Computed values

crystal	case	method	remark	min. Zn-O bond distance [Å]	max. Zn-O bond distance [Å]	zinc–fluorine bond length [Å]
fluorinated wurtzite ZnO(0001), with 5.6 bridging F per nm²	surface Zn atom (bonded to 3 O and F; 1.2 Å below the adsorbate-free surface's top heavy atom; one of 4 alike) beside reacted acetic acid (split into C2H3O2 (on Zn) and H (on F)), coverage 0.92 per nm²	r²SCAN+rVV10	the slab has an unscreened polarization field; other products may be lower	1.96	1.98	1.96